DFT results

Calculations on a surface Zr atom (bonded to 6 O, and to S of the adsorbate; 1.6 Å below the adsorbate-free surface's top heavy atom) beside intact adsorbed H2S on hydroxyl-covered monoclinic ZrO2(-111) with a bridging OH density of 4.5 × 10¹⁴ cm⁻² (surface coverage 0.75 nm⁻²) with HSE06 ΔSCF on r2SCAN+rVV10 geometries (remark: its lab check passed, but had no case like this; at best metastable, as a reacted form is lower; less sure for a transition metal in a compound) yield a core-level Zr 3d5/2 binding-energy shift (relative to the substrate's own line) of -0.25 eV.